Calculated properties

Compound, Symmetry, Case, Theory, "Distance from the Pb atom to its nearest neighbour, As (charge 0) [Å]", Displacement of the Pb atom from the lattice site (charge 0) [Å]
Ga7AlAs8, F-43m, "Pb on Al's site, an ordered alloy", DD-RSH-CAM, 2.70, 0.02